DFT results

1. polar orthorhombic Hf0.5Zr0.5O2 (space group Pca2_1) with 6.25% of the cations replaced by Y and 3.12% of the anions replaced by H, zero stress, single Hf15Zr15Y2O62H2 SQS, homogeneous polarization switching via the tetragonal phase: r²SCAN+rVV10 volume per cation site (at the transition state) 33.78 Å³, calculated band gap (at the transition state) 4.69 eV
2. magnesium- and silicon-codoped wurtzite AlN, with 8.33% and 8.33% of cation sites occupied, respectively, (0001)-oriented film at -2% epitaxial strain, biaxial, one Al40Mg4Si4N48 special quasirandom structure, uniform switching through the hexagonal layered (h-BN-type) phase: r²SCAN+rVV10 volume per cation site (at the transition state) 18.33 Å³, c/a ratio (at the transition state) 1.496, calculated band gap (at the transition state) 3.96 eV
3. Be+Sn co-substituted AlN in the zinc blende structure (cation site fractions: Be 8.33%, Sn 8.33%), no applied stress, one SQS realization with cell contents Al40Be4Sn4N48: r²SCAN+rVV10 volume per cation site 21.05 Å³
4. Sr,W-codoped polar orthorhombic ZrO2 (Pca2₁) with 6.25% Sr and 6.25% W on the cation sites, no applied stress, one quasirandom Zr28Sr2W2O64 supercell, lowest-energy route found for polarity inversion of 32 f.u., path unconstrained: r²SCAN+rVV10 volume per cation site (at the transition state) 34.78 Å³, calculated band gap (at the transition state) 3.06 eV
5. vacancy-compensated Ba-doped HfO2 in the antipolar Pbca structure, 6.25% Ba on cation sites, 3.12% V_O on O sites, epitaxial constraint: polar phase (111), biaxial strain -2%, orientation of lowest energy for this phase, 1 SQS, Hf30Ba2O62: r²SCAN+rVV10 volume per cation site 32.99 Å³, mean in-plane stress (positive if tensile) -6.1 GPa
6. HfO2 in the tetragonal P42/nmc structure with Al replacing 6.25% of the cations and H replacing 3.12% of the anions, no applied stress, one SQS realization with cell contents Hf30Al2O62H2: r²SCAN+rVV10 volume per cation site 32.73 Å³
7. wurtzite AlN with Mg on 8.33% of the cation sites and Hf on 8.33% of the cation sites, (0001) film at +2% biaxial strain, one quasi-random Al40Mg4Hf4N48 cell, lowest unconstrained path found for polarization reversal in 48 formula units: r²SCAN+rVV10 volume per cation site (at the transition state) 22.39 Å³, c/a ratio (at the transition state) 1.528, calculated band gap (at the transition state) 3.00 eV
8. layered hexagonal phase of GaN with an indium cation fraction of 16.7%, constrained to stay flat, on a wurtzite-phase (0001) template at -3% epitaxial strain, single quasirandom Ga40In8N48 supercell: r²SCAN+rVV10 volume per cation site 25.51 Å³, c/a ratio 1.904, mean in-plane stress (positive if tensile) -13.6 GPa
9. layered hexagonal (held flat) ZnO with Be on 25% of the cation sites, clamped to the wurtzite phase's (0001) plane at +1% biaxial strain, one quasi-random Zn36Be12O48 cell: r²SCAN+rVV10 volume per cation site 20.57 Å³, c/a ratio 1.565, mean in-plane stress (positive if tensile) -8.3 GPa
10. wurtzite ZnO with Ca on 16.7% of the cation sites, stress-free, one quasi-random Zn40Ca8O48 cell, uniform polarization reversal through the layered hexagonal structure: r²SCAN+rVV10 volume per cation site (at the transition state) 23.86 Å³, c/a ratio (at the transition state) 1.296, calculated band gap (at the transition state) 1.70 eV
11. Ba,Mo-codoped polar orthorhombic HfO2 (Pca2₁) with 6.25% Ba and 6.25% Mo on the cation sites, fully relaxed at zero stress, one Hf28Ba2Mo2O64 special quasirandom structure, uniform switching path that exchanges the polar and spacer layers: r²SCAN+rVV10 volume per cation site (at the transition state) 34.68 Å³, calculated band gap (at the transition state) 2.25 eV
12. zinc- and silicon-codoped wurtzite Al0.67Sc0.33N, with 2.08% and 2.08% of cation sites occupied, respectively, zero stress, single Al30Sc16SiZnN48 SQS, homogeneous polarization switching via the nonpolar h-BN-like phase: r²SCAN+rVV10 volume per cation site (at the transition state) 21.99 Å³, c/a ratio (at the transition state) 1.291, calculated band gap (at the transition state) 2.16 eV
13. h-BN-like Al0.75Sc0.25N with 6.25% Si and 2.08% compensating vacancies on the cation sublattice, constrained to be planar, on a wurtzite-phase (0001) template at +3% epitaxial strain, single quasirandom Al32Sc12Si3N48 supercell: r²SCAN+rVV10 volume per cation site 20.60 Å³, c/a ratio 1.314, mean in-plane stress (positive if tensile) -9.0 GPa
14. zinc- and tungsten-codoped wurtzite GaN, with 37.5% and 12.5% of cation sites occupied, respectively, no applied stress, one SQS realization with cell contents Ga24Zn18W6N48: r²SCAN+rVV10 volume per cation site 23.84 Å³, c/a ratio 1.611, mean internal parameter u 0.3803
15. ZrO2 in the tetragonal P42/nmc structure with Al replacing 3.12% of the cations and Cl replacing 1.56% of the anions, no applied stress, one SQS realization with cell contents Zr31AlO63Cl: r²SCAN+rVV10 volume per cation site 33.85 Å³
16. Ba,Ta-codoped polar orthorhombic Hf0.5Zr0.5O2 (Pca2₁) with 6.25% Ba and 12.5% Ta on the cation sites, zero stress, one Hf13Zr13Ta4Ba2O64 SQS supercell, coherent switching, oxygen moving across the cation planes, Pbcm pathway: r²SCAN+rVV10 volume per cation site (at the transition state) 33.79 Å³, calculated band gap (at the transition state) 3.75 eV